Simulation summary

GGA-PBE predicts that Cd2ZnTe3 (Imm2) has an atomic volume of 34 A^3/atom.
GGA-PBE predicts that SrBeTiPb2 (P4/nmm) (ε_biax = +1.5% in the (001) plane) has an atomic volume of 25 A^3/atom.
GGA-PBEsol predicts that Hg5S3Se2 (R3m) has an atomic volume of 27 A^3/atom.
PW91 gives InGaAlAs3 (Imm2) an atomic volume of 25 A^3/atom.
GGA-PBEsol gives LiPdCd2 (Fm-3m) (at 5 GPa) an atomic volume of 16 A^3/atom.
LDA gives FeCo2NiB4 (Pm) (ε_biax = +1% in the (010) plane) an atomic volume of 7 A^3/atom.
LDA gives Ge2ScGaTe5 (P3m1) an atomic volume of 27 A^3/atom.
MACE-MPA-0 (machine-learned potential) gives WMoGeSi3 (Amm2) an atomic volume of 14 A^3/atom.
LDA gives GaAlN2 (R-3m) (ε_biax = +2% in the (0001) plane) an atomic volume of 9 A^3/atom.
PET-OMat-S (machine-learned potential) gives Ti4CN3 (Pm-3m) (uniaxial [110] strain of -1%) an atomic volume of 10 A^3/atom.
GGA-PBE gives Ca2Zn3O5 (Immm) (at 8 GPa) an atomic volume of 12 A^3/atom.
TPSS gives FeSi-type PtAl an atomic volume of 15 A^3/atom.